Computed values

When the barium platinum nickel antimonide Ba2PtNiSb2 (P-6m2, No. 187) is calculated with DFT (PBEsol), the calculated density is 7.606 g/cm^3, the nearest-neighbor distance averaged over all atoms is 2.898 Å, the a is 4.465 Å, the c lattice constant is 9.760 Å and the mean Pt-site bond distance (CN = 3) is 2.578 Å.
We ran hybrid DFT (HSE06) on Rh2Co3PtAl2 (Pmmm) and found that its average DOS within approximately ±0.2 eV of the Fermi level is 0.273 states/eV per atom, its spin polarization around the Fermi energy is -29.46 % and its maximum local spin moment is 2.162 μB.
When intermetallic Cu5Hg2Al (I4/mmm, No. 139) is calculated with MACE-MPA-0 (machine-learned potential), the Voigt–Reuss–Hill shear modulus is 25.18 GPa, the Young's modulus E in the Hill approximation is 69.86 GPa, the elastic stiffness coefficient c11 is 167.6 GPa, the elastic stiffness coefficient c12 is 45.11 GPa, the elastic stiffness coefficient c13 is 95.19 GPa and the elastic stiffness coefficient c33 is 121.8 GPa.
We ran DFT (r2SCAN) on Ba2SrO3 (C2/m) (C2/m order) and found that its formation energy per atom is -2.9 eV/atom.